Zn2PI (R3m, rhombohedral), 1 GPa
functional: GGA-PBEsol
relative volume change: -3.141 %

AlB2As3 (P-3m1, trigonal), 1 GPa
functional: PBE+D3(BJ)
relative volume change: -1.488 %

BiRu2AsO6 (R3, rhombohedral), 12 GPa
functional: GGA-PBEsol
relative volume change: -7.572 %

CuCd4As3 (P-6m2, hexagonal), 6 GPa
functional: GGA-PBEsol
relative volume change: -9.603 %

GeYSbS4 (I-4m2, tetragonal), 2 GPa
functional: GGA-PBEsol
relative volume change: -2.731 %

SnZnO2 (P4mm, tetragonal), 2 GPa
functional: PBE+D3(BJ)
relative volume change: -7.090 %

Pb2ZrTaO6 (P4/mmm), at 8 GPa
functional: r²SCAN
relative volume change: -3.884 %

Ni6MgAlC2 (P4/mmm, tetragonal), 10 GPa
functional: GGA-PBE
relative volume change: -4.633 %